Calculated properties

When a F atom occupying an O lattice site complexed with a F atom occupying an O lattice site in monoclinic hafnium dioxide (P2$_1$/c) (charge -1, spin 1/2, on the O site with 3 Hf at a mean 2.08 Å and the O site with 3 Hf at a mean 2.08 Å, about C1 symmetry, nucleus: Hf with 7 O at 2.07 to 2.24 Å, 3.34 Å from the atom with the most spin) is calculated with hybrid DFT (HSE06) (remark: hardly checked against measurements for such a metal; the orbital term is left out, and may be large; the isotropic part lacks core polarization), the isotropic ¹⁷⁷Hf hyperfine coupling a is 15.2 MHz and the axial ¹⁷⁷Hf hyperfine coupling b (A∥ = a + 2b) is 1.64 MHz.